First-principles data

Within PET-MAD-S 1.6 (machine-learned potential), ordered Cd<sub>0.5</sub>Zn<sub>0.5</sub>S (P-4m2) is found to have a total energy with respect to the P63mc structure of -18.09 meV/atom.
BaO<sub>3</sub>Pd (P6<sub>3</sub>/mmc) was studied in HSE06 (remark: doubtful: it includes the strain energy of another functional's geometry), where its total energy with respect to the P63mc structure equals 12.96 meV/atom.
Within HSE06, AsAuCa (I4<sub>1</sub>md) (remark: doubtful: it includes the strain energy of another functional's geometry) is found to have a total energy with respect to the P63mc structure of 81.97 meV/atom.
CaClNSr (R3m) was studied in r2SCAN, where its total energy with respect to the P63mc structure equals -4.96 meV/atom.
CSi (P6<sub>3</sub>/mmc) was studied in non-SCC DFTB (tight binding), where its total energy with respect to the P63mc structure equals 1115 meV/atom.
CuSnZr (P6<sub>3</sub>/mmc) was studied in LDA (remark: doubtful: it includes the strain energy of another functional's geometry), where its total energy with respect to the P63mc structure equals 12.99 meV/atom.
BaO (F-43m) was studied in rigid-ion Morse (force field), where its total energy with respect to the P63mc structure equals 90.51 meV/atom.
AlCTaZr (P-3m1) was studied in LDA (remark: doubtful: it includes the strain energy of another functional's geometry), where its total energy with respect to the P63mc structure equals 39.21 meV/atom.